- cubic Rh3ScB [Pm-3m], geometry optimized at the r²SCAN level: r²SCAN with spin–orbit coupling + Boltzmann transport with a constant mean free path (remark: not checked against measurements) orbital MR (B ⊥ I, Bλ = 100 T nm, three-axis average) 0.77 %, orbital MR (B ⊥ I, Bλ = 1000 T nm, three-axis average) 25 %, orbital Δρ∥/ρ0 averaged over three axes at Bℓ = 100 T·nm 0.57 %, orbital Δρ∥/ρ0 averaged over three axes at Bℓ = 1000 T·nm 19 %
- LuHCl [R-3m], r2SCAN structure: r²SCAN with spin–orbit coupling + Boltzmann transport with a constant mean free path (remark: not checked against measurements; without dispersion, so weakly bound layers or chains may lie too far apart) orbital MR (B ⊥ I, Bλ = 100 T nm, three-axis average) 0.95 %, orbital MR (B ⊥ I, Bλ = 1000 T nm, three-axis average) 63 %, orbital Δρ∥/ρ0 averaged over three axes at Bℓ = 100 T·nm 0.13 %, orbital Δρ∥/ρ0 averaged over three axes at Bℓ = 1000 T·nm 2.0 %
- orthorhombic IrLiB [Fddd], crystal structure from r²SCAN, cell edges a, b, c in order of increasing length: HSE06 + Boltzmann transport with a constant mean free path (remark: not checked against measurements) orbital MR (B ⊥ I, Bλ = 100 T nm, three-axis average) 1.5 %, orbital MR (B ⊥ I, Bλ = 1000 T nm, three-axis average) 67 %, orbital Δρ∥/ρ0 averaged over three axes at Bℓ = 100 T·nm 0.52 %, orbital Δρ∥/ρ0 averaged over three axes at Bℓ = 1000 T·nm 9.1 %
- orthorhombic Zn4Pd4La3 [Immm], crystal structure from r²SCAN, cell edges a, b, c in order of increasing length: LAK + Boltzmann transport with a constant mean free path (remark: not checked against measurements) orbital MR (B ⊥ I, Bλ = 100 T nm, three-axis average) 3.6 %, orbital MR (B ⊥ I, Bλ = 1000 T nm, three-axis average) 78 %, orbital Δρ∥/ρ0 averaged over three axes at Bℓ = 100 T·nm 1.7 %, orbital Δρ∥/ρ0 averaged over three axes at Bℓ = 1000 T·nm 23 %
- cubic Pb3Ca [Pm-3m], geometry optimized at the r²SCAN level: LAK + Boltzmann transport with a constant mean free path (remark: not checked against measurements; the lattice has imaginary phonons at 295 K in one or more functionals) orbital MR (B ⊥ I, Bλ = 100 T nm, three-axis average) 7.7 %, orbital MR (B ⊥ I, Bλ = 1000 T nm, three-axis average) 140 %, orbital Δρ∥/ρ0 averaged over three axes at Bℓ = 100 T·nm 2.2 %, orbital Δρ∥/ρ0 averaged over three axes at Bℓ = 1000 T·nm 16 %
- tetragonal Nb3Si [I-4], geometry optimized at the r²SCAN level: PBEsol + Boltzmann transport with a constant mean free path (remark: not checked against measurements) orbital MR (B ⊥ I, Bλ = 100 T nm, three-axis average) 4.0 %, orbital MR (B ⊥ I, Bλ = 1000 T nm, three-axis average) 84 %, orbital Δρ∥/ρ0 averaged over three axes at Bℓ = 100 T·nm 1.6 %, orbital Δρ∥/ρ0 averaged over three axes at Bℓ = 1000 T·nm 26 %
- tetragonal Sn2ZnLu [P4/nmm], geometry optimized at the r²SCAN level: PBEsol + Boltzmann transport with a constant mean free path (remark: not checked against measurements) orbital MR (B ⊥ I, Bλ = 100 T nm, three-axis average) 3.2 %, orbital MR (B ⊥ I, Bλ = 1000 T nm, three-axis average) 74 %, orbital Δρ∥/ρ0 averaged over three axes at Bℓ = 100 T·nm 1.9 %, orbital Δρ∥/ρ0 averaged over three axes at Bℓ = 1000 T·nm 37 %
- 211 MAX phase AlV2C, geometry optimized at the r²SCAN level: PBEsol + Boltzmann transport with a constant mean free path (remark: not checked against measurements) orbital MR (B ⊥ I, Bλ = 100 T nm, three-axis average) 0.86 %, orbital MR (B ⊥ I, Bλ = 1000 T nm, three-axis average) 26 %, orbital Δρ∥/ρ0 averaged over three axes at Bℓ = 100 T·nm 0.46 %, orbital Δρ∥/ρ0 averaged over three axes at Bℓ = 1000 T·nm 12 %
- LiIr3 [Imm2], r2SCAN structure, axes a < c < b: PBEsol + Boltzmann transport with a constant mean free path (remark: not checked against measurements) orbital MR (B ⊥ I, Bλ = 100 T nm, three-axis average) 0.77 %, orbital MR (B ⊥ I, Bλ = 1000 T nm, three-axis average) 27 %, orbital Δρ∥/ρ0 averaged over three axes at Bℓ = 100 T·nm 0.24 %, orbital Δρ∥/ρ0 averaged over three axes at Bℓ = 1000 T·nm 7.3 %
- orthorhombic AlLuB4 [Cmmm], after r2SCAN structural relaxation, unit cell with c < a < b: HSE06 + Boltzmann transport with a constant mean free path (remark: not checked against measurements) orbital MR (B ⊥ I, Bλ = 100 T nm, three-axis average) 3.7 %, orbital MR (B ⊥ I, Bλ = 1000 T nm, three-axis average) 65 %, orbital Δρ∥/ρ0 averaged over three axes at Bℓ = 100 T·nm 2.0 %, orbital Δρ∥/ρ0 averaged over three axes at Bℓ = 1000 T·nm 25 %
- monoclinic Ta2Te3 [C2/m], structure optimized with r2SCAN, axes chosen so that a > c > b: r²SCAN with spin–orbit coupling + Boltzmann transport with a constant mean free path (remark: not checked against measurements; without dispersion, so weakly bound layers or chains may lie too far apart) orbital MR (B ⊥ I, Bλ = 100 T nm, three-axis average) 1.3 %, orbital MR (B ⊥ I, Bλ = 1000 T nm, three-axis average) 52 %, orbital Δρ∥/ρ0 averaged over three axes at Bℓ = 100 T·nm 0.47 %, orbital Δρ∥/ρ0 averaged over three axes at Bℓ = 1000 T·nm 16 %
- rhombohedral Ni3Mg2P [R-3m], geometry optimized at the r²SCAN level: r²SCAN + Boltzmann transport with a constant mean free path (remark: not checked against measurements) orbital MR (B ⊥ I, Bλ = 100 T nm, three-axis average) 1.3 %, orbital MR (B ⊥ I, Bλ = 1000 T nm, three-axis average) 40 %, orbital Δρ∥/ρ0 averaged over three axes at Bℓ = 100 T·nm 0.91 %, orbital Δρ∥/ρ0 averaged over three axes at Bℓ = 1000 T·nm 24 %
- tetragonal Cu4CsS3 [P4/mmm], geometry optimized at the r²SCAN level: r²SCAN with spin–orbit coupling + Boltzmann transport with a constant mean free path (remark: not checked against measurements) orbital MR (B ⊥ I, Bλ = 100 T nm, three-axis average) 1.1 %, orbital MR (B ⊥ I, Bλ = 1000 T nm, three-axis average) 42 %, orbital Δρ∥/ρ0 averaged over three axes at Bℓ = 100 T·nm 0.27 %, orbital Δρ∥/ρ0 averaged over three axes at Bℓ = 1000 T·nm 6.0 %
- trigonal Al2SrH2 [P-3m1], geometry optimized at the r²SCAN level: r²SCAN with spin–orbit coupling + Boltzmann transport with a constant mean free path (remark: not checked against measurements) orbital MR (B ⊥ I, Bλ = 100 T nm, three-axis average) 2.4 %, orbital MR (B ⊥ I, Bλ = 1000 T nm, three-axis average) 150 %, orbital Δρ∥/ρ0 averaged over three axes at Bℓ = 100 T·nm 0.74 %, orbital Δρ∥/ρ0 averaged over three axes at Bℓ = 1000 T·nm 24 %
- monoclinic Ni3Ta, crystal structure from r²SCAN, cell edges a, b, c in order of increasing length: r²SCAN + Boltzmann transport with a constant mean free path (remark: not checked against measurements) orbital MR (B ⊥ I, Bλ = 100 T nm, three-axis average) 1.2 %, orbital MR (B ⊥ I, Bλ = 1000 T nm, three-axis average) 44 %, orbital Δρ∥/ρ0 averaged over three axes at Bℓ = 100 T·nm 0.56 %, orbital Δρ∥/ρ0 averaged over three axes at Bℓ = 1000 T·nm 16 %
- hexagonal AuMg3 [P63cm], geometry optimized at the r²SCAN level: r²SCAN + Boltzmann transport with a constant mean free path (remark: not checked against measurements) orbital MR (B ⊥ I, Bλ = 100 T nm, three-axis average) 8.5 %, orbital MR (B ⊥ I, Bλ = 1000 T nm, three-axis average) 110 %, orbital Δρ∥/ρ0 averaged over three axes at Bℓ = 100 T·nm 4.7 %, orbital Δρ∥/ρ0 averaged over three axes at Bℓ = 1000 T·nm 40 %